Calculated properties

| Formula | Case | Functional | Remark | Result |
|---|---|---|---|---|
| the transition state for diffusion of B into the Ir(100) surface | 1.7 B atoms/nm², between its most stable site up to 2.15 Å deep and that 2.15 to 4.3 Å deep | rev-vdW-DF2 | the real surface reconstructs, unlike this one; the saddle leads to a state with a displaced host atom | wavenumber ν̃ of the lower of two localised B modes across the path in a static lattice 523 cm-1; ν_⊥(B) (higher of two modes perpendicular to the path, fixed host) 666 cm-1 |
| subsurface B_i in Mo(100) | B: 1.3 at./nm², strongest-binding site 2.15–4.3 Å deep | rev-vdW-DF2 | - | lowest of the three vibrational frequencies of B (host atoms fixed) 562 cm-1; middle of the three vibrational frequencies of B (host atoms fixed) 564 cm-1; wavenumber ν̃ of the highest of three localised boron vibrations in a static lattice 906 cm-1 |
| atomic B adsorbate on the CoSi2 (110) facet terminated by both Co and Si | 1.2 B/nm², most stable site | rev-vdW-DF2 | - | lowest of the three vibrational frequencies of B (host atoms fixed) 468 cm-1; middle of the three vibrational frequencies of B (host atoms fixed) 500 cm-1; wavenumber ν̃ of the highest of three localised boron vibrations in a static lattice 786 cm-1 |